First-principles data

Within DFT-PBEsol, A15 Mo3Ir (211) is found to have a surface energy of 3.1 J/m2.

NF3 (11-20) (R3m) was studied in DFT-r2SCAN, where its surface energy equals 0.0 J/m2.